Calculated properties

ThLaN₂Br (P2/m, #10) by r2SCAN+rVV10 -> ΔEf -2.08 eV atom⁻¹